Mg2ZnN2 (No. 139), n-type conduction; HSE06 + spin-orbit coupling; absolute Seebeck coefficient S(T = 300 K) at doping level N = 1e+18 cm⁻³: -508 uV/K; absolute Seebeck coefficient S(T = 300 K) at doping level N = 1e+19 cm⁻³: -312 uV/K; absolute Seebeck coefficient S(T = 300 K) at doping level N = 1e+20 cm⁻³: -135 uV/K; absolute Seebeck coefficient S(T = 300 K) at doping level N = 1e+21 cm⁻³: -37 uV/K
SrMg2FeH8 (P-3m1); DFT-r2SCAN; V/N: 9.4 Å³/atom
monoclinic wolframite-type CuWO4 (No. 13), temperature: 600 K; DFT-r2SCAN; phonon frequency below which 50% of the heat is carried: 73 1/cm; phonon frequency below which 90% of the heat is carried: 368 1/cm
KMo3S3 (No. 176), n-type conduction; r2SCAN + spin-orbit coupling (remark: The undoped crystal's own electrons and holes change the coefficient by 10 μV/K or more up to 10²⁰ per cm³ at 300 K, up to 10²⁰ at 600 K and up to 10²⁰ at 900 K, and the second set's often at heavier doping and lower temperature too. Those values hang on the overlap, and on giving electrons and holes the same relaxation time. r2SCAN can close a real gap. HSE06 gives these bands no gap); absolute Seebeck coefficient S(T = 900 K) at doping level N = 1e+18 cm⁻³: -3 uV/K; absolute Seebeck coefficient S(T = 900 K) at doping level N = 1e+19 cm⁻³: -3 uV/K; absolute Seebeck coefficient S(T = 900 K) at doping level N = 1e+20 cm⁻³: -2 uV/K; absolute Seebeck coefficient S(T = 900 K) at doping level N = 1e+21 cm⁻³: -16 uV/K